Formula; Case; Theory; Remark; log10 of the upper limit to the high-pressure-limit rate constant (s⁻¹) at 200 °C; log10 of the upper limit to the high-pressure-limit rate constant (s⁻¹) at 300 °C; log10 of the upper limit to the high-pressure-limit rate constant (s⁻¹) at 400 °C
gas-phase reaction Cr(CO)5(CNMe) → Cr(CO)4(CNMe) + CO; CNMe: methyl isocyanide; a collision-limit estimate on CCSD(T)//PBE0-D3(BJ); "not checked against measurements; the program warned about an electronic state"; -0.4; 2.9; 5.2